{"compound": "vacancy-ordered double perovskite Cs2SnCl6", "space_group": "Fm-3m", "system": "holes", "method": "HSE06 + SOC", "maximum S²σ/τ at 300 K [×10¹⁰ W/(m K² s)]": 21, "maximum S²σ/τ at 600 K [×10¹⁰ W/(m K² s)]": 31, "maximum S²σ/τ at 900 K [×10¹⁰ W/(m K² s)]": 36}
{"compound": "BeZnSn2As4", "space_group": "I-42m", "method": "HSE06 + SOC", "ratio of a-axis electrical conductivity to relaxation time at 600 K without doping [×10¹⁸ per Ω m s]": 0.0024, "ratio of a-axis electrical conductivity to relaxation time at 900 K without doping [×10¹⁸ per Ω m s]": 0.056, "σ_cc/τ at zero doping and T = 600 K [×10¹⁸ per Ω m s]": 0.0021, "σ_cc/τ at zero doping and T = 900 K [×10¹⁸ per Ω m s]": 0.049}
{"compound": "LaMgAuP2", "space_group": "P3m1", "system": "electron carriers", "method": "r2SCAN + SOC", "remark": "The undoped crystal's own electrons and holes change the coefficient by 10 μV/K or more up to 10¹⁸ per cm³ at 600 K and up to 10¹⁹ at 900 K, and the second set's often at heavier doping and lower temperature too. Those values hang on the gap, and on giving electrons and holes the same relaxation time. r2SCAN usually makes a gap too narrow. HSE06 gives these bands a gap of 0.81 eV", "Seebeck coefficient at 600 K and a carrier concentration of 1e+18 cm⁻³ [uV/K]": -510, "Seebeck coefficient at 600 K and a carrier concentration of 1e+19 cm⁻³ [uV/K]": -436, "Seebeck coefficient at 600 K and a carrier concentration of 1e+20 cm⁻³ [uV/K]": -244, "Seebeck coefficient at 600 K and a carrier concentration of 1e+21 cm⁻³ [uV/K]": -89}
{"compound": "MnInCr4Se8", "space_group": "F-43m", "system": "at a temperature of 300 K", "method": "DFT-r2SCAN", "frequency at 50% cumulative lattice thermal conductivity for 100 nm grains [cm⁻¹]": 54, "frequency at 90% cumulative lattice thermal conductivity for 100 nm grains [cm⁻¹]": 124}